{"compound": "tetragonal Ca2Ni4Ge3Sb", "space_group": "P-4m2", "method": "r2SCAN meta-GGA", "absorptive part of the interband relative permittivity at 0.5 eV": 34, "absorptive part of the interband relative permittivity at 0.75 eV": 55, "absorptive part of the interband relative permittivity at 1 eV": 41, "absorptive part of the interband relative permittivity at 1.25 eV": 29, "absorptive part of the interband relative permittivity at 1.5 eV": 15, "absorptive part of the interband relative permittivity at 2 eV": 10}
{"compound": "tetragonal intermetallic La2RhIr3Sn4", "space_group": "P-4m2", "method": "r2SCAN meta-GGA", "La 5d projected DOS at the Fermi level (states/eV per La atom)": 0.72, "La 4f projected DOS at the Fermi level (states/eV per La atom)": 0.084, "Rh 4d projected DOS at the Fermi level (states/eV per Rh atom)": 0.40, "Ir 5d projected DOS at the Fermi level (states/eV per Ir atom)": 0.50, "Sn 5s projected DOS at the Fermi level (states/eV per Sn atom)": 0.046, "Sn 5p projected DOS at the Fermi level (states/eV per Sn atom)": 0.37}
{"compound": "hexagonal TmMnGe (thulium manganese germanide)", "space_group": "P-62m", "method": "r2SCAN meta-GGA", "average partial charge on thulium by Bader partitioning [e]": 1.50, "average partial charge on manganese by Bader partitioning [e]": 0.19, "average partial charge on germanium by Bader partitioning [e]": -1.69}
{"compound": "orthorhombic intermetallic NiCuSn2", "space_group": "Pmma", "method": "r2SCAN meta-GGA", "(ρλ)_max (worst transport axis) [×10⁻¹⁶ Ω m²]": 15.5}
{"compound": "Np(BH4)4", "space_group": "P42/nmc", "method": "r²SCAN+rVV10 shifted to the HSE06 gap", "RI (long-wavelength limit)": 1.62, "high-frequency dielectric constant ε∞": 2.61, "n at 589 nm": 1.64, "static electronic birefringence": 0.013, "birefringence at 589 nm": 0.014, "Abbe number (νd)": 45}
{"compound": "rhombohedral K3Ce3GeSe8", "space_group": "R-3m", "method": "r²SCAN+rVV10", "shortest Ge–Se bond length [Å]": 2.85, "shortest Ce–Se bond length [Å]": 2.87, "shortest K–Se bond length [Å]": 3.26}
{"compound": "tetragonal RbTl2Zn2F7 (rubidium thallium zinc fluoride)", "space_group": "I4/mmm", "method": "r2SCAN meta-GGA", "Rb 4p electron count per atom (filled states)": 6.0, "centre of gravity of the occupied Rb 4p states with respect to the top of the valence band [eV]": -8.00, "Tl 6s electron count per atom (filled states)": 1.8, "centre of gravity of the occupied Tl 6s states with respect to the top of the valence band [eV]": -2.13, "Tl 6p electron count per atom (filled states)": 0.5, "centre of gravity of the occupied Tl 6p states with respect to the top of the valence band [eV]": -3.00}
{"compound": "monoclinic copper germanate", "space_group": "P21/c", "method": "r2SCAN meta-GGA", "hole effective mass along the b axis [mₑ]": 4.6, "hole effective mass perpendicular to the ab plane [mₑ]": 5.1, "hole mass along the a-axis [mₑ]": 26}